Calculated properties

1. Ca<sub>2</sub>Pd<sub>2</sub>Ge [No. 43]: PBEsol resistivity at 300 K 58.2 μΩ cm
2. Zr<sub>2</sub>CBi [No. 194]: PBEsol resistivity at 300 K 16.8 μΩ cm
3. LaRhGe2 [Cmcm]: r2SCAN resistivity at 300 K 30.9 μΩ cm
4. TiNbB<sub>4</sub> [No. 71]: PBEsol resistivity at 300 K 5.4 μΩ cm
5. Ca<sub>2</sub>In<sub>3</sub>Sn<sub>3</sub> [No. 166]: r2SCAN resistivity at 300 K 19.9 μΩ cm
6. Ag<sub>6</sub>ZnSn [No. 38]: r2SCAN resistivity at 300 K 8.7 μΩ cm
7. Hf3GeC2 [P63/mmc]: r2SCAN resistivity at 300 K 18.4 μΩ cm
8. Li6Mg3Ga [P21/m]: r2SCAN resistivity at 300 K 21.9 μΩ cm
9. LuCuAs2 [P4/nmm]: r2SCAN resistivity at 300 K 22.6 μΩ cm
10. TiMoB2 [Amm2]: PBEsol resistivity at 300 K 13.0 μΩ cm
11. Nb<sub>3</sub>AlC<sub>2</sub> [No. 194]: r2SCAN resistivity at 300 K 58.5 μΩ cm
12. YTa2N4 [Cmcm]: PBEsol resistivity at 300 K 123.2 μΩ cm
13. V<sub>8</sub>GaC<sub>4</sub> [No. 12]: r2SCAN resistivity at 300 K 101.3 μΩ cm
14. eta2-CuAl: PBEsol resistivity at 300 K 4.7 μΩ cm [measured: resistivity 11.4 μΩ cm]
15. LaTh3Sb4 [Cmmm]: r2SCAN resistivity at 300 K 22.7 μΩ cm
16. Sc3Pt2In3 [P-62m]: r2SCAN resistivity at 300 K 29.8 μΩ cm
17. SrPd<sub>2</sub>Ge<sub>2</sub> [No. 139]: r2SCAN resistivity at 300 K 31.3 μΩ cm
18. rock-salt LaSe: r2SCAN resistivity at 300 K 22.1 μΩ cm [measured: resistivity 50 μΩ cm (NaCl type)]
19. NiPd<sub>3</sub>Si<sub>4</sub> [No. 11]: r2SCAN resistivity at 300 K 16.7 μΩ cm
20. Y2Rh3Sn5 [Cmc21]: PBEsol resistivity at 300 K 41.9 μΩ cm [measured: resistivity 48 μΩ cm (polycrystal, 290 K, cast sample)]
21. Hf<sub>3</sub>GeN [No. 63]: r2SCAN resistivity at 300 K 35.5 μΩ cm
22. Nb<sub>2</sub>PdAl<sub>3</sub> [No. 194]: r2SCAN resistivity at 300 K 16.9 μΩ cm
23. Ti<sub>6</sub>ON<sub>5</sub> [No. 12]: r2SCAN resistivity at 300 K 37.2 μΩ cm
24. BaAgO<sub>2</sub> [No. 123]: PBEsol resistivity at 300 K 18.3 μΩ cm